[PET-OMat-S+D3(BJ) (machine-learned potential)] K2TiBr6 (#87): minimum optical phonon frequency ω_min at the Γ point (imaginary modes negative) = 24.86 1/cm
[N12-SX] TlPbBr3 (#167) (remark: doubtful: it includes the strain energy of another functional's geometry): ΔE relative to Pnma = 18.95 meV/atom
[GGA-PBEsol] rock-salt ZnS (#225), -1.6% biaxial strain in the (001) plane: electronic density of states near the Fermi level (within about 0.2 eV) = 0.209 states/eV per atom, average vF = 3.791 10⁵ m/s, strain energy = 4.751 meV/atom, average in-plane stress (σxx + σyy)/2 (tensile > 0) = -2.903 GPa
[r2SCAN+rVV10] ZrTaSn2Te8 (#10) (remark: doubtful: it includes the strain energy of another functional's geometry): E_form = -0.42 eV atom⁻¹
[PET-OMat-S (machine-learned potential)] Ag2AuIn (#123): V/N = 19.0 A^3/atom
[LDA] Ti2Ni4CdGa (P4/mmm): V/N = 12.6 A^3/atom
[SevenNet-l3i5 (machine-learned potential)] CaF2-type NiSi2, +1.5% biaxial strain in the (001) plane, other dimensions held: minimum optical phonon frequency ω_min at the Γ point (imaginary modes negative) = 234.1 1/cm
[HSE06] PbMg2Cl6 (P-31m): calculated smallest valence-to-conduction band gap at the same k-point = 5.305 eV
[r²SCAN] Ga5AlAs4Sb2 (#156), -1.2% biaxial strain in the (0001) plane: strain energy = 3.591 meV/atom, average in-plane stress (σxx + σyy)/2 (tensile > 0) = -1.920 GPa
[PET-OMAD-S (machine-learned potential)] Al2Ga2BP5 (#160), R3m order with 0% unlike pairs: relative energy taking the R3m atomic ordering with 43% unlike-species pairs as zero = 0.315 meV/atom
[rVV10] C6H8Cl6Cu2N4 (#2), -1.6% biaxial strain in the (001) plane (remark: not the ground state; doubtful: the gap is so narrow that the bands may be inverted): CBM effective mass = 2.53 m₀
[LAK] B19 MoRh, +2.4% uniaxial strain along [100]: electronic density of states near the Fermi level (within about 0.2 eV) = 0.767 states/eV per atom, average vF = 5.396 10⁵ m/s